formula	space group	method	remark	result
BaPt2GeSb	P21/m	r2SCAN	-	CIE 1976 lightness 76; redness (a*) 3; CIELAB b* (+ yellow, − blue) 16; C* (CIELAB color) 16
protactinium cobalt silicide PaCo6Si4	P-6m2, hexagonal	r2SCAN	-	average volume of protactinium atoms by Bader partitioning 18.2 Å^3; average volume of cobalt atoms by Bader partitioning 11.7 Å^3; average volume of silicon atoms by Bader partitioning 11.4 Å^3
intermetallic Cu3Zn2	Fdd2, orthorhombic	r2SCAN	-	average Cu Bader charge -0.13 e; average Zn Bader charge 0.19 e
intermetallic BaZn5	Pnma, orthorhombic	r2SCAN	-	average Ba Bader charge 1.15 e; average Zn Bader charge -0.23 e
cobalt rhodium telluride CoRhTe6	R-3, rhombohedral	r2SCAN	-	Co 3d partial density of states at the Fermi level per eV per Co atom 0.41; Rh 4d partial density of states at the Fermi level per eV per Rh atom 0.28; Te 5s partial density of states at the Fermi level per eV per Te atom 0.025; Te 5p partial density of states at the Fermi level per eV per Te atom 0.34
Fe3InSn2	P6/mmm	r2SCAN	-	calculated band gap Eg 0.00 eV
Rb2NpO2Cl4	C2/m, monoclinic	r2SCAN+U	-	calculated direct band gap 2.09 eV; calculated band gap with SOC 1.71 eV
strontium nickel silicide SrNi5Si3	Cmcm, orthorhombic	r2SCAN	-	energy width ΔE of the hyperbolic window 0.00 eV; mean interband ε″ (800–2500 nm) 38
intermetallic Sr2PdCu2	C2/c, monoclinic	r2SCAN	-	per-atom electron population of the occupied Pd(4d) states 9.6; palladium 4d band centre (filled states only, Fermi level at zero) -2.86 eV; per-atom electron population of the occupied Cu(3d) states 9.8; copper 3d band centre (filled states only, Fermi level at zero) -2.90 eV
rubidium thallium tin iodide RbTl2Sn2I7	Imm2, orthorhombic	r2SCAN+rVV10	-	calculated direct band gap 1.51 eV; calculated band gap with SOC 1.20 eV
cesium strontium yttrium bromide CsSr2YBr8	P2/m, monoclinic	r2SCAN+rVV10	-	volume 38.2 Å^3/atom
Ba2Cu2SbAs	P-6m2, hexagonal	r2SCAN+rVV10	-	optical reflectivity R at 450 nm 36 %; optical reflectivity R at 550 nm 42 %; optical reflectivity R at 633 nm 43 %; optical reflectivity R at 650 nm 44 %
BaZnGa	P-6m2	r2SCAN	-	optical reflectivity R at 450 nm 40 %; optical reflectivity R at 550 nm 50 %; optical reflectivity R at 633 nm 58 %; optical reflectivity R at 650 nm 59 %
intermetallic BaY2Ag3	P4/mmm, tetragonal	r2SCAN	-	resistivity × MFP, worst axis 31.0 ×10⁻¹⁶ Ω m²
lanthanum indium aluminum oxide La8InAl7O24	Pm-3m, cubic	r2SCAN	-	dE_g/dP 10.8 meV/GPa; calculated dE_g/d ln V -2.21 eV; bulk modulus (K) 204 GPa
intermetallic CaMgCu2	Pnma, orthorhombic	r2SCAN	-	ωp 4.16 eV; rms band velocity at the Fermi level 5.77 ×10⁵ m/s; bulk resistivity × electron mean free path 17.4 ×10⁻¹⁶ Ω m²; minimum plasma frequency 2.73 eV; largest principal value of ωp 5.22 eV; ρλ along the most favorable axis 11.9 ×10⁻¹⁶ Ω m²
silver bismuth selenide AgBiSe3	Cmcm, orthorhombic	r2SCAN+rVV10	-	solar absorptivity of the opaque material 54 %; daylight transmittance of a 10 nm film 31 %; energy width ΔE of the hyperbolic window 0.00 eV; mean interband ε″ (800–2500 nm) 19
silver copper fluoride Ag5Cu3F12	P-62m, hexagonal	r2SCAN+U	-	total magnetic moment per atom 0.20 μB/atom
SrCa2S3	Immm	r2SCAN	-	conduction-band effective mass 0.43 mₑ
lanthanum aluminum americium oxide LaAl3AmO7	P21, monoclinic	r2SCAN	-	E_VBM − E_VBM(opposite spin) 4.67 eV; conduction band edge splitting ΔEc between spin channels 0.20 eV
MnCrGeO6	P42nm, tetragonal	r2SCAN+U	-	average volume of manganese atoms by Bader partitioning 6.6 Å^3; average volume of chromium atoms by Bader partitioning 6.7 Å^3; average volume of germanium atoms by Bader partitioning 6.0 Å^3; average volume of oxygen atoms by Bader partitioning 10.8 Å^3
strontium calcium selenide SrCa3Se4	P4/mmm, tetragonal	HSE06	-	calculated direct band gap 2.98 eV; calculated band gap with SOC 2.83 eV; calculated Eg^dir (with SOC) 2.83 eV
lanthanum cobalt chromium oxide La2CoCrO6	R-3, rhombohedral	r2SCAN+U	-	dE_g/dP 2.0 meV/GPa; calculated dE_g/d ln V -0.38 eV; calculated dE_g^dir/d ln V -0.38 eV; log-log slope of magnetic moment versus volume 0.99; bulk modulus (K) 188 GPa
C15H11NOS2	P-1, triclinic	HSE06	-	calculated direct band gap 3.06 eV; calculated band gap with SOC 3.04 eV
magnesium iridium oxide MgIrO4	Pnc2, orthorhombic	HSE06	-	calculated direct band gap 0.90 eV
lithium copper niobium oxide LiCuNb2O6	R3, rhombohedral	HSE06	-	calculated direct band gap 2.42 eV; calculated band gap with SOC 2.35 eV
C6H8Cl2N4S2	P21/c	r2SCAN+rVV10	-	elastic tensor component C44 7.1 GPa; elastic tensor component C55 15.8 GPa; elastic tensor component C66 10.2 GPa; elastic tensor component C15 -8.1 GPa; elastic tensor component C25 -1.7 GPa; elastic tensor component C35 -8.8 GPa
BaMg8Al4	I4/mmm	r2SCAN	metallic, and in good metals electrons carry most of the heat	bulk/shear modulus ratio 1.40; longitudinal acoustic velocity 5.98 km/s; transverse elastic wave velocity vt 3.61 km/s; mean sound velocity vm 4.00 km/s; θD 422 K; minimum lattice thermal conductivity κ_min 0.92 W/m·K
intermetallic Mg2Rh2Zn	P4/mbm, tetragonal	r2SCAN	-	imaginary part of the interband dielectric function at 0.5 eV 40; imaginary part of the interband dielectric function at 0.75 eV 16; imaginary part of the interband dielectric function at 1 eV 21; imaginary part of the interband dielectric function at 1.25 eV 27; imaginary part of the interband dielectric function at 1.5 eV 34; imaginary part of the interband dielectric function at 2 eV 16
Ba3B6O11F2	P21, monoclinic	r2SCAN	-	per-atom electron population of the occupied Ba(5p) states 5.9; band center ε_5p − E_VBM of occupied Ba states -10.20 eV; per-atom electron population of the occupied B(2p) states 1.1; band center ε_2p − E_VBM of occupied B states -5.53 eV; per-atom electron population of the occupied O(2p) states 5.0; band center ε_2p − E_VBM of occupied O states -3.18 eV
intermetallic FeNiPd	C2/m, monoclinic	r2SCAN	-	magnetisation μ0M 1.25 T; spin polarisation at the Fermi level -56 %
Lu(SH)S	Cmc21	r2SCAN+rVV10	-	m*e (∥ layers) 0.66 mₑ; n-type DOS effective mass 1.2 mₑ; 300 K effective density of conduction-band states NC 3.4e+19 cm^-3; gap to the next-higher conduction band 0.35 eV; hole effective mass mh* 0.69 mₑ; in-plane mh* 0.49 mₑ